First-principles data

LAK on r²SCAN geometries gives Si3Ge (P-4m2) with Al on 1.04% of the Si sites (3.8×10²⁰ cm⁻³) (ordered alloy, periodic array of neutral dopants, site beside 2 Si and 2 Ge, at the undoped r2SCAN lattice, site symmetry mm2, no spin-orbit coupling) (remark: the same calculation in HSE06 missed its lab check; another form is close in energy, and other methods may prefer it) an optical mass for E ∥ c in the rigid-band model of the undoped crystal at matched hole density of 0.338 m_e and an optical effective mass perpendicular to the c axis of the undoped host in the rigid-band approximation at the same hole concentration of 0.341 m_e.